{"formula": "LiNiOsO4", "sg": "Imma", "xc": "r²SCAN+U", "density [g/cm3]": 6.97, "energy relative to competing phases [meV atom⁻¹]": 59, "N(EF) [per eV per atom]": 0.12}
{"formula": "Ni3PbBiS2", "sg": "R-3m", "xc": "r²SCAN", "density [g/cm3]": 8.64, "E_coh per atom [eV/atom]": 3.90, "N(EF) [per eV per atom]": 0.31}
{"formula": "MnCl2", "sg": "Pnnm", "xc": "r²SCAN+U", "largest altermagnetic splitting between spin-up and spin-down bands [eV]": 0.38, "average altermagnetic (AM) splitting of opposite-spin bands [eV]": 0.090, "energy gain of the most stable altermagnetic configuration over the lowest non-altermagnetic one [meV per magnetic atom]": 13.4}
{"formula": "BaBe2Se3", "sg": "Cmcm", "xc": "r²SCAN", "net magnetic moment μ [μ_B/atom]": 0.0}